Simulation summary

[LAK on r2SCAN geometries] non-crystalline Ga-Zn oxide of metal composition Ga:Zn = 1:5, Zn atom (bonded to 4 O; 3.48 Å from the defect) (the lower in coupling of 2 such) at an O vacancy with one H 2.8 Å away (charge -1; as H on metal; the missing O was bonded to 1 Ga and 2 Zn; the metals nearest to the vacant site are Zn at 1.5 Å, Ga at 1.6 Å, Zn at 1.9 Å, Zn at 3.2 Å and Zn at 3.5 Å) (remark: such values missed their lab check; a learned potential made the glass; metals trap two of the electrons, and in HSE06 such forms are almost never as stable as charge +1): nuclear quadrupole coupling constant C_Q of ⁶⁷Zn = 6.7 MHz
[r²SCAN] amorphous InGaZnO4 (cooled at 3 K/ps), Zn atom (bonded to 3 O; 2.45 Å from the defect) at interstitial H (charge -1; as a hydroxyl; nearest metals Zn at 2.5 Å, In at 2.5 Å, Zn at 2.5 Å, In at 2.6 Å and Zn at 2.6 Å) (remark: such values missed their lab check; a learned potential made the glass; it may ionize in a larger cell; metals trap two of the electrons, and in HSE06 such forms are almost never as stable as charge +1; includes a lasting rearrangement of the glass): nuclear quadrupole coupling constant C_Q of ⁶⁷Zn = 20.5 MHz, quadrupolar asymmetry parameter η_Q = 0.87
[HSE06 on r2SCAN geometries] non-crystalline In-Zn oxide of metal composition In:Zn = 5:1, Zn atom (bonded to 4 O at 1.85 to 2.00 Å), pristine, quenched model 4 (remark: such values missed their lab check; a learned potential made the glass): nuclear quadrupole coupling constant C_Q of ⁶⁷Zn = 24.6 MHz
[LAK on r2SCAN geometries] amorphous phase of In-Ga-Zn-O with 3:1:1 cation stoichiometry, Zn atom (bonded to 4 O; 2.45 Å from the defect) at interstitial H (charge +1; as a hydroxyl; nearest metals Zn at 2.3 Å, Zn at 2.5 Å, In at 2.6 Å, In at 2.8 Å and In at 2.8 Å) (remark: such values missed their lab check; a learned potential made the glass; includes a lasting rearrangement of the glass): nuclear quadrupole coupling constant C_Q of ⁶⁷Zn = 24.1 MHz
[r²SCAN] non-crystalline In-Zn oxide of metal composition In:Zn = 1:2, Zn atom (bonded to 4 O; to 5 O without the defect; 2.49 Å from the defect) at interstitial H (charge +1; as a hydroxyl; nearest metals Zn at 2.3 Å, Zn at 2.5 Å, Zn at 2.5 Å, In at 2.6 Å and Zn at 2.7 Å) (remark: such values missed their lab check; a learned potential made the glass): nuclear quadrupole coupling constant C_Q of ⁶⁷Zn = 22.5 MHz, quadrupolar asymmetry parameter η_Q = 0.44
[r²SCAN] amorphous phase of In-Ga-Zn-O with 10:1:1 cation stoichiometry, Zn atom (bonded to 5 O at 1.91 to 2.30 Å), pristine, quenched model 5 (remark: such values missed their lab check; a learned potential made the glass): nuclear quadrupole coupling constant C_Q of ⁶⁷Zn = -26.4 MHz, quadrupolar asymmetry parameter η_Q = 0.39
[LAK on r2SCAN geometries] non-crystalline Ga-Zn oxide of metal composition Ga:Zn = 2:1, Zn atom (bonded to 4 O; 2.53 Å from the defect) at interstitial H (charge -1; as a hydroxyl; nearest metals Ga at 2.5 Å, Zn at 2.5 Å, Zn at 2.5 Å, Zn at 2.6 Å and Ga at 2.7 Å) (remark: such values missed their lab check; a learned potential made the glass; metals trap two of the electrons; includes a lasting rearrangement of the glass): nuclear quadrupole coupling constant C_Q of ⁶⁷Zn = -20.8 MHz
[HSE06 on r2SCAN geometries] non-crystalline Ga-Zn oxide of metal composition Ga:Zn = 1:1, Zn atom (bonded to 5 O at 1.86 to 2.26 Å), pristine, quenched model 8 (remark: such values missed their lab check; a learned potential made the glass; the sign means little, as η is near 1): nuclear quadrupole coupling constant C_Q of ⁶⁷Zn = 25.8 MHz
[r²SCAN] non-crystalline Ga-Zn oxide of metal composition Ga:Zn = 1:2, Zn atom (bonded to 4 O; 3.64 Å from the defect) at an O vacancy (charge 0; the missing O was bonded to 1 Ga and 2 Zn; nearest metals Zn at 1.3 Å, Ga at 1.6 Å, Zn at 2.2 Å, Zn at 3.4 Å and Ga at 3.4 Å) (remark: such values missed their lab check; a learned potential made the glass; the sign means little, as η is near 1): nuclear quadrupole coupling constant C_Q of ⁶⁷Zn = 17.9 MHz, quadrupolar asymmetry parameter η_Q = 0.94
[HSE06 on r2SCAN geometries] amorphous phase of In-Ga-Zn-O with 1:2:1 cation stoichiometry, Zn atom (bonded to 5 O at 1.93 to 2.48 Å), pristine, quenched model 6 (remark: such values missed their lab check; a learned potential made the glass): nuclear quadrupole coupling constant C_Q of ⁶⁷Zn = -14.9 MHz
[HSE06 on r2SCAN geometries] amorphous phase of In-Ga-Zn-O with 2:1:2 cation stoichiometry, Zn atom (bonded to 3 O; to 4 O without the defect; 2.49 Å from the defect) at an O vacancy with one H 2.2 Å away (charge -1; as H on metal; the missing O was bonded to 1 In and 3 Zn; the metals nearest to the vacant site are Zn at 1.5 Å, In at 1.9 Å, Zn at 2.4 Å, Zn at 2.5 Å and Zn at 3.7 Å) (remark: such values missed their lab check; a learned potential made the glass; metals trap two of the electrons, and in HSE06 such forms are almost never as stable as charge +1): nuclear quadrupole coupling constant C_Q of ⁶⁷Zn = 46.9 MHz
[HSE06 on r2SCAN geometries] amorphous phase of In-Ga-Zn-O with 2:1:3 cation stoichiometry, Zn atom (bonded to 4 O; 3.44 Å from the defect) at interstitial H (charge +1; as a hydroxyl; nearest metals Ga at 2.5 Å, In at 2.5 Å, Ga at 2.8 Å, Zn at 2.9 Å and In at 2.9 Å) (remark: such values missed their lab check; a learned potential made the glass): nuclear quadrupole coupling constant C_Q of ⁶⁷Zn = 24.1 MHz
[LAK on r2SCAN geometries] amorphous phase of In-Ga-Zn-O with 1:1:4 cation stoichiometry, Zn atom (bonded to 4 O; 3.67 Å from the defect) at interstitial H (charge -1; as H on metal; nearest metals Zn at 1.6 Å, Ga at 2.2 Å, Ga at 2.6 Å, Ga at 3.0 Å and Zn at 3.1 Å) (remark: such values missed their lab check; a learned potential made the glass; usually not the lowest form at this charge; includes a lasting rearrangement of the glass): nuclear quadrupole coupling constant C_Q of ⁶⁷Zn = 18.1 MHz
[r²SCAN] amorphous phase of In-Ga-Zn-O with 1:3:6 cation stoichiometry, Zn atom (bonded to 4 O; 3.01 Å from the defect) at interstitial H (charge -1; as a hydroxyl; nearest metals Zn at 2.4 Å, In at 2.6 Å, Ga at 2.6 Å, Ga at 2.6 Å and Zn at 2.7 Å) (remark: such values missed their lab check; a learned potential made the glass; metals trap two of the electrons, and in HSE06 such forms are almost never as stable as charge +1): nuclear quadrupole coupling constant C_Q of ⁶⁷Zn = 18.7 MHz, quadrupolar asymmetry parameter η_Q = 0.55
[LAK on r2SCAN geometries] amorphous phase of In-Ga-Zn-O with 1:1:2 cation stoichiometry, Zn atom (bonded to 4 O; 3.70 Å from the defect) at an O vacancy (charge 0; the missing O was bonded to 1 Ga and 3 Zn; nearest metals Ga at 1.4 Å, Zn at 1.7 Å, Zn at 1.7 Å, Zn at 2.3 Å and Zn at 3.3 Å) (remark: such values missed their lab check; a learned potential made the glass; the sign means little, as η is near 1): nuclear quadrupole coupling constant C_Q of ⁶⁷Zn = 11.1 MHz
[r²SCAN] amorphous phase of In-Ga-Zn-O with 1:4:1 cation stoichiometry, Zn atom (bonded to 5 O at 1.99 to 2.17 Å), pristine, quenched model 7 (remark: such values missed their lab check; a learned potential made the glass; the sign means little, as η is near 1): nuclear quadrupole coupling constant C_Q of ⁶⁷Zn = -8.8 MHz, quadrupolar asymmetry parameter η_Q = 0.97
[HSE06 on r2SCAN geometries] non-crystalline In-Zn oxide of metal composition In:Zn = 1:1, Zn atom (bonded to 4 O at 1.88 to 2.14 Å), pristine, quenched model 5 (remark: such values missed their lab check; a learned potential made the glass): nuclear quadrupole coupling constant C_Q of ⁶⁷Zn = 26.9 MHz
[r²SCAN] non-crystalline In-Zn oxide of metal composition In:Zn = 1:3, Zn atom (bonded to 4 O at 1.96 to 2.01 Å), pristine, quenched model 7 (remark: such values missed their lab check; a learned potential made the glass; the sign means little, as η is near 1): nuclear quadrupole coupling constant C_Q of ⁶⁷Zn = -17.3 MHz, quadrupolar asymmetry parameter η_Q = 0.96
[r²SCAN] amorphous In-Ga-Zn oxide (In:Ga:Zn = 4:2:3), Zn atom (bonded to 5 O; to 4 O without the defect; 3.23 Å from the defect) at an O vacancy holding one H (charge -1; as H on metal; the missing O was bonded to 1 In, 1 Ga and 2 Zn; nearest metals Zn at 1.6 Å, Ga at 1.7 Å, Zn at 2.0 Å, In at 2.6 Å and Zn at 3.2 Å) (remark: such values missed their lab check; a learned potential made the glass; it may ionize in a larger cell; metals trap two of the electrons, and in HSE06 such forms are almost never as stable as charge +1): nuclear quadrupole coupling constant C_Q of ⁶⁷Zn = 37.5 MHz, quadrupolar asymmetry parameter η_Q = 0.39
[HSE06 on r2SCAN geometries] amorphous In-Zn oxide (In:Zn = 2:1), Zn atom (bonded to 5 O at 2.00 to 2.11 Å), defect-free, quenched sample 6 (remark: such values missed their lab check; a learned potential made the glass): nuclear quadrupole coupling constant C_Q of ⁶⁷Zn = 11.8 MHz
[HSE06 on r2SCAN geometries] non-crystalline In-Zn oxide of metal composition In:Zn = 1:5, Zn atom (bonded to 4 O at 1.95 to 2.04 Å), pristine, quenched model 3 (remark: such values missed their lab check; a learned potential made the glass): nuclear quadrupole coupling constant C_Q of ⁶⁷Zn = 16.3 MHz
[r²SCAN] amorphous phase of In-Ga-Zn-O with 2:3:1 cation stoichiometry, Zn atom (bonded to 4 O; 3.91 Å from the defect) at an O vacancy (charge 0; the missing O was bonded to 1 In and 2 Ga; nearest metals Ga at 1.7 Å, Ga at 1.8 Å, In at 2.6 Å, In at 3.2 Å and Zn at 3.5 Å) (remark: such values missed their lab check; a learned potential made the glass): nuclear quadrupole coupling constant C_Q of ⁶⁷Zn = 37.8 MHz, quadrupolar asymmetry parameter η_Q = 0.67
[HSE06 on r2SCAN geometries] amorphous phase of In-Ga-Zn-O with 3:1:2 cation stoichiometry, Zn atom (bonded to 4 O; 2.92 Å from the defect) at interstitial H (charge -1; as H on metal; nearest metals In at 1.8 Å, Zn at 2.0 Å, Ga at 2.7 Å, In at 2.8 Å and Zn at 2.9 Å) (remark: such values missed their lab check; a learned potential made the glass; usually not the lowest form at this charge; includes a lasting rearrangement of the glass; the sign means little, as η is near 1): nuclear quadrupole coupling constant C_Q of ⁶⁷Zn = -22.3 MHz
[HSE06 on r2SCAN geometries] amorphous phase of In-Ga-Zn-O with 3:2:1 cation stoichiometry, Zn atom (bonded to 3 O; to 4 O without the defect; 2.70 Å from the defect) at an O vacancy holding one H (charge -1; as H on metal; the missing O was bonded to 1 In, 1 Ga and 2 Zn; nearest metals Ga at 1.8 Å, Zn at 2.1 Å, In at 2.4 Å, Zn at 2.7 Å and Ga at 3.2 Å) (remark: such values missed their lab check; a learned potential made the glass; it may ionize in a larger cell; metals trap two of the electrons, and in HSE06 such forms are almost never as stable as charge +1): nuclear quadrupole coupling constant C_Q of ⁶⁷Zn = 55.2 MHz
[r²SCAN] non-crystalline Ga-Zn oxide of metal composition Ga:Zn = 5:1, Zn atom (bonded to 4 O; 3.38 Å from the defect) at an O vacancy (charge +2; the missing O was bonded to 2 Ga and 1 Zn; nearest metals Zn at 2.1 Å, Ga at 2.4 Å, Ga at 2.6 Å, Ga at 2.9 Å and Ga at 3.2 Å) (remark: such values missed their lab check; a learned potential made the glass): nuclear quadrupole coupling constant C_Q of ⁶⁷Zn = 42.8 MHz, quadrupolar asymmetry parameter η_Q = 0.75
[r²SCAN] amorphous phase of In-Ga-Zn-O with 5:1:6 cation stoichiometry, Zn atom (bonded to 4 O at 1.93 to 2.11 Å), pristine, quenched model 6 (remark: such values missed their lab check; a learned potential made the glass): nuclear quadrupole coupling constant C_Q of ⁶⁷Zn = 29.4 MHz, quadrupolar asymmetry parameter η_Q = 0.36
[HSE06 on r2SCAN geometries] amorphous phase of In-Ga-Zn-O with 1:3:2 cation stoichiometry, Zn atom (bonded to 5 O; 3.77 Å from the defect) at an O vacancy (charge +2; the missing O was bonded to 2 In, 1 Ga and 1 Zn; nearest metals Zn at 2.2 Å, In at 2.3 Å, In at 2.3 Å, Ga at 2.9 Å and Ga at 3.2 Å) (remark: such values missed their lab check; a learned potential made the glass): nuclear quadrupole coupling constant C_Q of ⁶⁷Zn = 25.2 MHz